Q: What does rev-vdW-DF2 give for adsorbed SiH$_3$SiH$_2$ on Mo(110) with preadsorbed Br at 5.3 atoms/nm² (slab cell with a surface area of 1.12 nm²) (remark: this method missed its lab check on clean surfaces; the layer rearranges into a higher form than its reference, and a lower one may exist; an adsorbed state may be short-lived)?
A: The formation energy relative to SiH$_4$(g) and H$_2$(g) is -1.67 eV and the adsorption energy relative to that on the clean surface (positive = destabilized) is 0.58 eV.

Task: estimate the HSE06 result for amorphous InGaZnO$_4$ containing an H_i defect (mean over 13 sites with 1 In + 1 Zn around the site, Fermi level at the conduction band minimum, against ½H2) (remark: a learned potential made the glass; not checked against measurements).
Answer: energy of formation at charge -1, taking only the hydride form for charge -1 1.00 eV

Q: What does r²SCAN+rVV10//rev-vdW-DF2 give for NH2 adsorbed on Ru(10-15) precovered with 8.9 O per nm² (1.35 nm² cell) (remark: the same calculation in rev-vdW-DF2 missed its lab check on clean surfaces; the layer rearranges into a higher form than its reference, and a lower one may exist; the search may have missed a lower arrangement of the layer)?
A: The formation energy relative to NH$_3$(g) and H$_2$(g) is -0.57 eV and the adsorption energy relative to that on the clean surface (positive = destabilized) is 0.80 eV.

Task: estimate the r²SCAN+rVV10//rev-vdW-DF2 result for SiBrI adsorbed on Si-terminated t-MoSi$_2$(112) (remark: the same calculation in rev-vdW-DF2 missed its lab check).
Answer: formation energy referenced to gas-phase HBr, SiH$_4$, HI and H$_2$ -2.55 eV

Q: What does DD-PBE0 give for interstitial F in a non-crystalline In-Ga-Zn mixed oxide (In:Ga:Zn = 3:2:1 by moles of metal) (site occupied as fluoride at defect charge -1, F bound 2.04 Å from Ga and 2.21 Å from In, electron chemical potential at the CBM, ½F$_2$ reference state) (remark: a learned potential made the glass; not checked against measurements; one site in one model)?
A: The E$_f$ (q = -1) is -3.38 eV.

Q: What does optB88-vdW//rev-vdW-DF2 give for SiCl$_2$N(CH$_3$)$_2$ adsorbed on C49 TiSi$_2$(021) with Si termination (a < c < b setting) (remark: the same calculation in rev-vdW-DF2 missed its lab check)?
A: The E$_f$ vs. CH$_4$(g), NH$_3$(g), SiH$_4$(g), HCl(g) and H$_2$(g) is -1.40 eV.

Q: What does r²SCAN+rVV10//rev-vdW-DF2 give for CH$_2$C(CH)NCH on the Si-terminated (111) surface of CoSi$_2$ (remark: the same calculation in rev-vdW-DF2 missed its lab check)?
A: The formation energy (gas-phase references: CH$_4$, NH$_3$, H$_2$) is 5.57 eV.

Q: What does rev-vdW-DF2 give for Al(C$_2$H$_5$)$_3$I adsorbate on Al-terminated γ-TiAl (110) (remark: this method missed its lab check)?
A: The formation energy (reference phases: Al(s), CH$_4$(g), HI(g), H$_2$(g)) is 2.00 eV.

Task: estimate the optB88-vdW//rev-vdW-DF2 result for CH$_2$CC(O)CCHCHC adsorbed on the Ir(111) surface (remark: the same calculation in rev-vdW-DF2 missed its lab check).
Answer: formation energy (gas-phase references: CH$_4$, H$_2$O, H$_2$) 7.42 eV

Q: What does HISS give for nitrogen incorporated in place of oxygen in an amorphous oxide of In, Ga and Zn in the atomic ratio 1:1:4 (O site with original O–Zn bond lengths of 1.99, 2.03, 2.04 and 2.09 Å, E$_F$ at the CBM, referenced to ½N$_2$ and ½O$_2$) (remark: a learned potential made the glass; not checked against measurements, and a related check on crystals missed; one site in one model)?
A: The E$_f$ (q = +1) is 6.16 eV and the E$_f$ (q = -1) is 3.44 eV.

Task: estimate the rev-vdW-DF2 result for cyclic C(CH$_2$CH$_3$)CH$_2$CH$_2$CHCH adsorbed on the Rh(211) surface (remark: this method missed its lab check).
Answer: formation energy relative to CH$_4$(g) and H$_2$(g) 4.08 eV

Q: What does HISS give for interstitial F in a non-crystalline In-Ga-Zn mixed oxide (In:Ga:Zn = 1:3:2 by moles of metal) (site occupied as fluoride at defect charge -1, F bound 1.98 Å from Ga and 2.37 Å from In, electron chemical potential at the CBM, ½F$_2$ reference state) (remark: a learned potential made the glass; not checked against measurements; one site in one model)?
A: The E$_f$ (q = -1) is -3.54 eV.

Q: What does r²SCAN+rVV10//rev-vdW-DF2 give for WHF5 adsorbed on W(110) (remark: the same calculation in rev-vdW-DF2 missed its lab check; some starts fell apart, so it may be short-lived)?
A: The formation energy (reference species: W(s), HF(g), H$_2$(g)) is -5.01 eV.

Task: estimate the r²SCAN+rVV10//rev-vdW-DF2 result for cyclo[CCHCHCHCH] adsorbed on Al-terminated θ-CuAl2(001) (remark: the same calculation in rev-vdW-DF2 missed its lab check).
Answer: formation energy relative to CH$_4$(g) and H$_2$(g) 5.70 eV

Task: estimate the optB88-vdW//rev-vdW-DF2 result for BO on the Si-terminated (10-12) surface of TaSi$_2$ (remark: the same calculation in rev-vdW-DF2 missed its lab check).
Answer: formation energy (gas-phase references: BH$_3$, H$_2$O, H$_2$) -1.77 eV

Task: estimate the rev-vdW-DF2 result for CuO(cod) adsorbed on Cu(111) (cod: 1,5-cyclooctadiene) (remark: this method missed its lab check).
Answer: formation energy (reference phases: Cu(s), CH$_4$(g), H$_2$O(g), H$_2$(g)) 7.97 eV

Task: estimate the r²SCAN+rVV10//rev-vdW-DF2 result for CH3C(CH2)NH adsorbed on Si-terminated NiSi2(111) (remark: the same calculation in rev-vdW-DF2 missed its lab check).
Answer: formation energy (gas-phase references: CH$_4$, NH$_3$, H$_2$) 2.34 eV

Task: estimate the optB88-vdW//rev-vdW-DF2 result for adsorbed CH$_3$CHC on Al/Co-terminated CoAl(110) (remark: the same calculation in rev-vdW-DF2 missed its lab check).
Answer: formation energy relative to CH$_4$(g) and H$_2$(g) 2.26 eV

Task: estimate the HSE06 (relaxed in HSE06) result for fluorine incorporated in place of oxygen in an amorphous oxide of In, Ga and Zn in the atomic ratio 2:1:3 (where the host O had bonds of 1.89 Å to Ga and 2.09 and 2.19 Å to In, Fermi level at the bottom of the conduction band, with respect to 1/2 F$_2$ and 1/2 O$_2$) (remark: a learned potential made the glass; not checked against measurements; one site in one model; may include the glass's own relaxation; includes a lasting rearrangement of the glass).
Answer: E$_f$ (q = +1) -1.85 eV